First-principles data

non-crystalline SiO2 with 4.1 surface OH groups per square nanometer, bis(ethylcyclopentadienyl)ruthenium adsorbed on a full inhibitor layer of methanesulfonic acid (bound by MeSO3H + OH* → CH3SO3* + H2O; 3.4 per nm²), less one molecule per cell,, 1.45 nm² supercell by transition-state theory on ωB97M-V//r²SCAN+rVV10 (remark: not checked against measurements; one patch of a glass that a learned potential made; the slab has a lower form; with estimated vibrations) → Arrhenius parameter Ea of molecular desorption at 250 °C 0.86 eV, log10 of the molecular desorption rate constant in s⁻¹ at 150 °C 8.0, log10 of the molecular desorption rate constant in s⁻¹ at 250 °C 10.0, log10 of the molecular desorption rate constant in s⁻¹ at 350 °C 11.3
clean Mo(110), MoCl5 adsorbed on a full inhibitor layer of isopropanol (bound by iPrOH → C3H7O* + ½ H2; 3.9 per nm²), less one molecule per cell,, 1.54 nm² supercell by transition-state theory on optB88-vdW//r²SCAN+rVV10 (remark: not checked against measurements; the inhibitors move aside, over an unknown barrier; with estimated vibrations) → Arrhenius parameter Ea of molecular desorption at 400 °C 4.78 eV, log10 of the molecular desorption rate constant in s⁻¹ at 250 °C -28.1, log10 of the molecular desorption rate constant in s⁻¹ at 400 °C -17.8, log10 of the molecular desorption rate constant in s⁻¹ at 550 °C -11.2
amorphous Al2O3 with 7.2 OH per nm², bis(ethylcyclopentadienyl)ruthenium adsorbed on a full inhibitor layer of acetic acid (bound by AcOH + OH* → C2H3O2* + H2O; 5.4 per nm²), 1.11 nm² cell by transition-state theory on ωB97M-V//r²SCAN+rVV10 (remark: not checked against measurements; crowded by its periodic images; one patch of a glass that a learned potential made; the reference layer relaxed to a lower form; the slab has a lower form; with estimated vibrations) → Arrhenius parameter Ea of molecular desorption at 250 °C 0.81 eV, log10 of the molecular desorption rate constant in s⁻¹ at 150 °C 8.6, log10 of the molecular desorption rate constant in s⁻¹ at 250 °C 10.5, log10 of the molecular desorption rate constant in s⁻¹ at 350 °C 11.7
clean C54-TiSi2(001) surface, tricarbonyl(trimethylenemethane)ruthenium adsorbed on a full inhibitor layer of trimethoxy(propyl)silane (bound by Si(nPr)(OMe)3 → SiC5H13O2* + CH3O*; 1.3 per nm²), 1.57 nm² supercell by transition-state theory on r²SCAN+rVV10 (remark: not checked against measurements; the slab has a lower form; with estimated vibrations) → Arrhenius parameter Ea of molecular desorption at 250 °C 0.69 eV, log10 of the attempt frequency for molecular desorption in s⁻¹ at 250 °C 19.2, log10 of the molecular desorption rate constant in s⁻¹ at 150 °C 10.9, log10 of the molecular desorption rate constant in s⁻¹ at 250 °C 12.5
amorphous Si3N4 with 4.3 NH2 and 4.3 NH per nm², HfCl4 adsorbed on a full inhibitor layer of 1,2-ethanedithiol (bound by ethanedithiol + NH2* → C2H5S2* + NH3; 3.4 per nm²), 1.16 nm² cell by transition-state theory on optB88-vdW//r²SCAN+rVV10 (remark: not checked against measurements; one patch of a glass that a learned potential made; the reference layer relaxed to a lower form; the slab has a lower form; with estimated vibrations) → Arrhenius parameter Ea of molecular desorption at 250 °C 1.18 eV, log10 of the molecular desorption rate constant in s⁻¹ at 150 °C 3.4, log10 of the molecular desorption rate constant in s⁻¹ at 250 °C 6.1, log10 of the molecular desorption rate constant in s⁻¹ at 350 °C 7.9
NiAl(110) (clean surface), HfCl4 adsorbed on a full inhibitor layer of aniline (bound by aniline → C6H6N* + ½ H2; 4.3 per nm²), less one molecule per cell,, 0.92 nm² supercell by transition-state theory on r²SCAN+rVV10 (remark: not checked against measurements; with estimated vibrations) → Arrhenius parameter Ea of molecular desorption at 250 °C 0.53 eV, log10 of the attempt frequency for molecular desorption in s⁻¹ at 250 °C 16.3, log10 of the molecular desorption rate constant in s⁻¹ at 150 °C 10.0, log10 of the molecular desorption rate constant in s⁻¹ at 250 °C 11.2, log10 of the molecular desorption rate constant in s⁻¹ at 350 °C 12.0
clean W(110), butyltrihydroxysilane adsorbed, 1.13 nm² supercell by transition-state theory on optB88-vdW//r²SCAN+rVV10 (remark: not checked against measurements; the adsorbed molecule has a nearly broken bond) → Arrhenius parameter Ea of molecular desorption at 250 °C 1.76 eV, log10 of the molecular desorption rate constant in s⁻¹ at 150 °C -0.1, log10 of the molecular desorption rate constant in s⁻¹ at 250 °C 3.9, log10 of the molecular desorption rate constant in s⁻¹ at 350 °C 6.6, log10 of the molecular desorption rate constant in s⁻¹ at 450 °C 8.5
bare Ru(0001), bis(ethylcyclopentadienyl)ruthenium adsorbed on a full inhibitor layer of pentanenitrile (bound by BuCN → C5H8N* + ½ H2; 2.5 per nm²), less one molecule per cell,, 1.57 nm² cell by transition-state theory on r²SCAN+rVV10 (remark: not checked against measurements; with estimated vibrations) → Arrhenius parameter Ea of molecular desorption at 250 °C 1.17 eV, log10 of the attempt frequency for molecular desorption in s⁻¹ at 250 °C 18.5, log10 of the molecular desorption rate constant in s⁻¹ at 150 °C 4.5, log10 of the molecular desorption rate constant in s⁻¹ at 250 °C 7.2, log10 of the molecular desorption rate constant in s⁻¹ at 350 °C 9.0
a-MoO3 surface (4.1 OH nm⁻²) representing the native oxide of molybdenum, tricarbonyl(trimethylenemethane)ruthenium adsorbed on a full inhibitor layer of 3-hexyne (bound by hexyne + H* → C6H11*; 2.7 per nm²), less one molecule per cell,, 1.46 nm² supercell by transition-state theory on r²SCAN+rVV10 (remark: not checked against measurements; one patch of a glass that a learned potential made; with estimated vibrations) → Arrhenius parameter Ea of molecular desorption at 250 °C 0.68 eV, log10 of the attempt frequency for molecular desorption in s⁻¹ at 250 °C 17.6, log10 of the molecular desorption rate constant in s⁻¹ at 150 °C 9.4, log10 of the molecular desorption rate constant in s⁻¹ at 250 °C 11.0, log10 of the molecular desorption rate constant in s⁻¹ at 350 °C 12.0
clean Cu(111), tetrakis(tert-butoxo)hafnium adsorbed on a full inhibitor layer of ethanol (bound by EtOH → C2H5O* + ½ H2; 4.7 per nm²), less one molecule per cell,, 1.48 nm² supercell by transition-state theory on optB88-vdW//r²SCAN+rVV10 (remark: not checked against measurements; with estimated vibrations) → Arrhenius parameter Ea of molecular desorption at 250 °C 1.13 eV, log10 of the molecular desorption rate constant in s⁻¹ at 150 °C 7.3, log10 of the molecular desorption rate constant in s⁻¹ at 250 °C 9.9, log10 of the molecular desorption rate constant in s⁻¹ at 350 °C 11.7
Cu2O(100) with 5.6 bridging OH/nm² (model of native copper oxide), bis(acetylacetonato)dicarbonylruthenium adsorbed, 1.43 nm² supercell by transition-state theory on optB88-vdW//r²SCAN+rVV10 (remark: not checked against measurements) → Arrhenius parameter Ea of molecular desorption at 250 °C 1.05 eV, log10 of the molecular desorption rate constant in s⁻¹ at 150 °C 6.6, log10 of the molecular desorption rate constant in s⁻¹ at 250 °C 9.1, log10 of the molecular desorption rate constant in s⁻¹ at 350 °C 10.7, log10 of the molecular desorption rate constant in s⁻¹ at 450 °C 11.8
clean Co(0001), bis(ethylcyclopentadienyl)ruthenium adsorbed on a full inhibitor layer of 3-hexyne (bound by hexyne → C6H9* + ½ H2; 3.4 per nm²), 1.47 nm² supercell by transition-state theory on optB88-vdW//r²SCAN+rVV10 (remark: not checked against measurements; with estimated vibrations) → Arrhenius parameter Ea of molecular desorption at 250 °C 0.79 eV, log10 of the molecular desorption rate constant in s⁻¹ at 150 °C 8.8, log10 of the molecular desorption rate constant in s⁻¹ at 250 °C 10.6, log10 of the molecular desorption rate constant in s⁻¹ at 350 °C 11.8
bare Pt(111), tricarbonyl(cycloheptatriene)molybdenum adsorbed, 1.07 nm² cell by transition-state theory on optB88-vdW//r²SCAN+rVV10 (remark: not checked against measurements; a lower, reacted state exists; crowded by its periodic images; its electronic state is in doubt; the adsorbed molecule has a nearly broken bond) → Arrhenius parameter Ea of molecular desorption at 250 °C 3.46 eV, log10 of the molecular desorption rate constant in s⁻¹ at 150 °C -19.7, log10 of the molecular desorption rate constant in s⁻¹ at 250 °C -11.8, log10 of the molecular desorption rate constant in s⁻¹ at 350 °C -6.4, log10 of the molecular desorption rate constant in s⁻¹ at 450 °C -2.6
non-crystalline Ta2O5 with 4.7 surface OH groups per square nanometer, tricarbonyl(trimethylenemethane)ruthenium adsorbed on a full inhibitor layer of butanethiol (bound by BuSH + OH* → C4H9S* + H2O; 3.1 per nm²), 1.27 nm² supercell by transition-state theory on r²SCAN+rVV10 (remark: not checked against measurements; one patch of a glass that a learned potential made; the slab has a lower form; with estimated vibrations) → Arrhenius parameter Ea of molecular desorption at 250 °C 0.58 eV, log10 of the attempt frequency for molecular desorption in s⁻¹ at 250 °C 17.6, log10 of the molecular desorption rate constant in s⁻¹ at 150 °C 10.6, log10 of the molecular desorption rate constant in s⁻¹ at 250 °C 12.0, log10 of the molecular desorption rate constant in s⁻¹ at 350 °C 12.9
wurtzite CoO(0001) with 5.7 bridging OH per nm² (a model of cobalt's native oxide), bis(cyclopentadienyl)ruthenium adsorbed, 1.40 nm² cell by transition-state theory on rev-vdW-DF2//r²SCAN+rVV10 (remark: not checked against measurements; this method nearly closes the oxide's gap) → Arrhenius parameter Ea of molecular desorption at 250 °C 0.46 eV, log10 of the molecular desorption rate constant in s⁻¹ at 150 °C 10.8, log10 of the molecular desorption rate constant in s⁻¹ at 250 °C 11.9, log10 of the molecular desorption rate constant in s⁻¹ at 350 °C 12.6, log10 of the molecular desorption rate constant in s⁻¹ at 450 °C 13.0
amorphous TiO2 with 4.1 OH per nm², bis(ethylcyclopentadienyl)ruthenium adsorbed on a full inhibitor layer of ethanol (bound by EtOH + OH* → C2H5O* + H2O; 4.1 per nm²), less one molecule per cell,, 1.46 nm² cell by transition-state theory on r²SCAN+rVV10 (remark: not checked against measurements; one patch of a glass that a learned potential made; with estimated vibrations) → Arrhenius parameter Ea of molecular desorption at 250 °C 0.68 eV, log10 of the attempt frequency for molecular desorption in s⁻¹ at 250 °C 18.2, log10 of the molecular desorption rate constant in s⁻¹ at 150 °C 10.1, log10 of the molecular desorption rate constant in s⁻¹ at 250 °C 11.7, log10 of the molecular desorption rate constant in s⁻¹ at 350 °C 12.7
amorphous WO3 with 4.1 OH/nm² (model of the native oxide on W), butylphosphonic acid adsorbed, 1.46 nm² supercell by transition-state theory on optB88-vdW//r²SCAN+rVV10 (remark: not checked against measurements; one patch of a glass that a learned potential made) → Arrhenius parameter Ea of molecular desorption at 250 °C 1.74 eV, log10 of the molecular desorption rate constant in s⁻¹ at 150 °C -0.9, log10 of the molecular desorption rate constant in s⁻¹ at 250 °C 3.1, log10 of the molecular desorption rate constant in s⁻¹ at 350 °C 5.8, log10 of the molecular desorption rate constant in s⁻¹ at 450 °C 7.7
amorphous HfO2 with 6.7 OH per nm², (cyclopentadienyl)tris(dimethylamido)hafnium adsorbed on a full inhibitor layer of ethanethiol (bound by EtSH + OH* → C2H5S* + H2O; 3.3 per nm²), less one molecule per cell,, 1.19 nm² cell by transition-state theory on HSE06-D3(BJ)//r²SCAN+rVV10 (remark: not checked against measurements; one patch of a glass that a learned potential made; with estimated vibrations) → Arrhenius parameter Ea of molecular desorption at 250 °C 1.35 eV, log10 of the molecular desorption rate constant in s⁻¹ at 150 °C 3.0, log10 of the molecular desorption rate constant in s⁻¹ at 250 °C 6.1, log10 of the molecular desorption rate constant in s⁻¹ at 350 °C 8.2
amorphous Si2N2O surface model with NH2, OH and NH groups at respective areal densities of 1.7, 3.4 and 3.4 nm⁻², MoF6 adsorbed, 1.18 nm² supercell by transition-state theory on r²SCAN+rVV10 (remark: not checked against measurements; includes a surface proton's move; one patch of a glass that a learned potential made; the slab has a lower form) → Arrhenius parameter Ea of molecular desorption at 250 °C 1.18 eV, log10 of the attempt frequency for molecular desorption in s⁻¹ at 250 °C 18.5, log10 of the molecular desorption rate constant in s⁻¹ at 150 °C 4.4, log10 of the molecular desorption rate constant in s⁻¹ at 250 °C 7.1, log10 of the molecular desorption rate constant in s⁻¹ at 350 °C 9.0, log10 of the molecular desorption rate constant in s⁻¹ at 450 °C 10.3